Computed values

Task: estimate the PET-OMAD-S (machine-learned potential) result for zirconium titanate (Cmmm) (under +1.5% shear between [100] and [010]).
Answer: lowest optical phonon at the zone centre (negative if imaginary) -176.8 cm⁻¹

Q: What does r2SCANh give for Cd2Zn2S3Se (R3m) (uniaxial [0001] strain of -1.5%)?
A: The computed band gap is 1.63 eV.

Experiment gives PdPb2 (I4/mcm) a = 6.849, c = 5.833 Å (CuAl2 type, X-ray diffraction).
Q: What does r2SCAN give for PdPb2 (I4/mcm)?
A: The lattice constant a is 6.934 Å, the lattice constant c is 5.914 Å, the density is 12.16 g/cm³, the mean distance to the nearest neighbour is 2.977 Å, the shortest distance from Pb to its first shell of neighbours is 2.987 Å and the longest distance from Pb to its first shell of neighbours is 3.724 Å.

Q: What does PBEsol give for Fe4CoNi5 (P4/mmm) (on the lattice of Fe4CoPt5)?
A: The net magnetic moment is 1.68 μB per atom.